First-principles data

[r2SCAN] cubic scandium trialuminide [Pm-3m, #221], L1_2 structure, uniaxial strain normal to (100), lateral lattice fixed (remark: past the first instability in r2SCAN): in-plane normal stress (along [010], at the highest stress, positive in tension) = 5.59 GPa, in-plane normal stress (perpendicular to [010] in the plane, at the highest stress, positive in tension) = 5.59 GPa, shortest Al-Al distance (among the unstrained crystal's neighbours, at the highest stress) = 2.89 Å, longest Al-Al distance (among the unstrained crystal's neighbours, at the highest stress) = 3.35 Å, shortest Al-Sc distance (among the unstrained crystal's neighbours, at the highest stress) = 2.89 Å, longest Al-Sc distance (among the unstrained crystal's neighbours, at the highest stress) = 3.35 Å
[r2SCAN] tetragonal tantalum trialuminide [I4/mmm, #139], D0₂₂, equal biaxial tensile strain within the (100) plane, zero stress along the plane normal (remark: past the first instability in r2SCAN): in-plane normal stress (along [010], at the highest stress, positive in tension) = 14.2 GPa, in-plane normal stress (perpendicular to [010] in the plane, at the highest stress, positive in tension) = 19.1 GPa, shortest Ta-Al distance (among the unstrained crystal's neighbours, at the highest stress) = 2.75 Å, longest Ta-Al distance (among the unstrained crystal's neighbours, at the highest stress) = 3.18 Å, shortest Al-Al distance (among the unstrained crystal's neighbours, at the highest stress) = 2.76 Å, longest Al-Al distance (among the unstrained crystal's neighbours, at the highest stress) = 3.12 Å